Simulation summary

r2SCAN run on VMn2Ge3 (010) (Cmmm, No. 65) finished: E_surf = 1.31 J m-2
r2SCAN run on Er3TlN (110) (Pm-3m, No. 221) finished: E_surf = 1.46 J m-2
r2SCAN run on Cu2HgGeSe3S (110) (Cm, No. 8) finished: E_surf = 0.38 J m-2
r2SCAN run on NiTeO4 (11-1) (P2/c, No. 13) finished: E_surf = 0.98 J m-2
r2SCAN+rVV10 run on Ag2TeI4 (20-1) (C2/m, No. 12) finished: E_surf = 0.09 J m-2
r2SCAN run on Mg3CdS4 (Pmn21), (230) surface finished: E_surf = 0.59 J m-2
r2SCAN run on LaCoNiAs2 (I-4m2), (103) surface finished: E_surf = 0.80 J m-2
r2SCAN run on ScPdSn (11-22) (P-62c, No. 190) finished: E_surf = 1.10 J m-2
r2SCAN run on Ti3SnO (130) (Cmcm, No. 63) finished: E_surf = 1.16 J m-2
r2SCAN run on Cu2ZnSiSe3S (010) (Cm, No. 8) finished: E_surf = 0.55 J m-2
r2SCAN run on Heusler Au2HfIn (111) finished: E_surf = 0.94 J m-2
r2SCAN run on hexagonal Mn3Sn (P63/mmc), (0001) surface finished: E_surf = 1.03 J m-2
r2SCAN+rVV10 run on Sr3SiO (Pnma), (001) surface finished: E_surf = 0.79 J m-2
r2SCAN run on HfMoN2 (10-11) (P-6m2, No. 187) finished: E_surf = 1.87 J m-2
r2SCAN+rVV10 run on CIF3 (113) (Cmce, No. 64) finished: E_surf = 0.09 J m-2
r2SCAN run on orthorhombic PtSi (101) finished: E_surf = 1.40 J m-2